1. zinc blende BeSe(1 1 0) surface in F-43m, #216, terminated by BeSe over BeSe: DFT (r2SCAN) surface energy 0.57 J/m²
2. AlCa8Ga2(0 1 0) surface in C2/m, #12, terminated by AlCa8Ga2 over AlCa8Ga2: DFT (r2SCAN) work function 3.12 eV
3. Ag4CdS7Si2 in Cc, #9, Ag-site vacancy (V_Ag), site 4a at 0.22 0.3 0.08: DD-RSH-CAM transition level above valence band (+1/-1) 0.64 eV, transition level below conduction band (+1/-1) 2.27 eV
4. kesterite Cu2Se4SnZn in I-4, #82, substitutional Li impurity at the Zn site (Li_Zn): r2SCAN with HSE06 band edges transition level above valence band (0/-1) 0.03 eV, transition level below conduction band (0/-1) 0.75 eV
5. Si2N2O in Cmc21, F on O's site next to a vacancy of Si: hybrid DFT (HSE06) (remark: F_O–v_Si(-3) may not be converged) net spin moment (charge -3) 0 μB
6. P6Rb4Se18Th2 in P-1, #2, substitutional N impurity at the Se site (N_Se), site 2i at 0.11 0.27 0.83: hybrid DFT (HSE06) (remark: further charges may be stable) transition level above valence band (+1/-1) 0.51 eV, transition level below conduction band (+1/-1) 1.82 eV
7. BiAuO3 in Pnma, O vacancy, site 8d at 0.12 0.55 0.69, in equilibrium with the phases into which the crystal would decompose: r2SCAN+rVV10 with HSE06 band edges (remark: further charges may be stable) formation energy with Fermi level at valence band top (charge +2) 1.60 eV, formation energy with Fermi level at valence band top (charge +1) 0.74 eV, formation energy with Fermi level at valence band top (charge 0) 1.58 eV
8. wurtz-kesterite Li2Se4SnZn, H at an interstitial site (H_i), in the growth that favours it most: r2SCAN with HSE06 band edges (remark: further charges may be stable) formation energy with Fermi level at valence band top (charge +1) 0.27 eV, formation energy with Fermi level at valence band top (charge -1) 3.61 eV